Compound; Case; Method; Remark; Fraction of the surface covered by the molecules' van der Waals spheres; Diameter of the widest opening [Å]; Mean height of the molecules' top atoms above the surface [Å]
a-Al2O3 with an OH site density of 7.2 sites/nm²; inhibitor layer of hexanethiol (bound by HexSH + OH* → C6H13S* + H2O), 1.11 nm² surface unit cell, packing density 0.9 molecules/nm²; r²SCAN+rVV10; "one patch of a glass that a learned potential made; the slab has a lower form"; 0.39; 5.8; 2.9